First-principles data

- clean (0001) facet of Ru, H2 adsorbed on a full inhibitor layer of ethanol (bound by EtOH → C2H5O* + ½ H2; 5.7 per nm²), 1.57 nm² slab cell, gas phase at 10 Pa: transition-state theory on rev-vdW-DF2//r2SCAN+rVV10 (remark: r2SCAN+rVV10 missed its lab check on layers' densities and losses; includes a rearrangement of the surface; the adsorbed molecule has a nearly broken bond) log10(θ) at adsorption-desorption equilibrium for the intact molecule, 250 °C, reactions ignored -9.2